Simulation summary

r2SCAN+rVV10 run on Ge(001) 2×1 surface without co-adsorbates, reaction SH* → S* + H* (decomposition of an adsorbed fragment; the group's H moves to a surface Ge atom that is bonded to its site, and its S atom bonds to a surface Ge atom that is two bonds from its site) at neighbouring atoms of two dimers in one row (Ge-SH and Ge-H), A = 2.56 nm² per surface cell (remark: a state with two lone dangling bonds may have a lower, spin-polarized form) finished: zero-point correction to the reaction energy = 0.00 eV
r2SCAN+rVV10 run on Si(100)-(2×1):Cl with one Cl on each dimer atom, etch step (*Ge)2(*SiCl)SiCl + Cl(g) → (*Ge)(*SiCl)SiCl2 + *Ge• (Cl• breaking the Si-Ge back bond, from the Si side; Ge in place of two of the site's Si neighbours), surface area of 1.18 nm² per cell (remark: its electronic state is in doubt; without the halogen atom's spin-orbit coupling) finished: zero-point correction to the reaction energy (from the separated reactants to the product) = 0.03 eV
r2SCAN+rVV10 run on In₂O₃ in non-crystalline form, reaction In-O + NH3 → In-NH2 + H-O of one molecule with one In-O bond, single representative site, r(In–O) = 2.15 Å, 5 O on the attacked In, 4 In on the leaving O, angles to the bond 99°/102°/107° (remark: a learned potential made the glass; other bonds change too; the attacked bond doesn't fully break) finished: zero-point correction to the reaction energy (from the free gas and the empty glass) = 0.11 eV
r2SCAN+rVV10 run on amorphous Si2N2O with 1.7 NH2, 3.4 OH and 3.4 NH per nm², reaction NH2* + H2O → OH* + NH3 (surface group's replacement), in-plane supercell area of 1.18 nm² (remark: its edge-sharing tetrahedra may be unusually reactive; one patch of a glass that a learned potential made) finished: zero-point correction to the reaction energy (from the separated reactants to the separated products) = 0.04 eV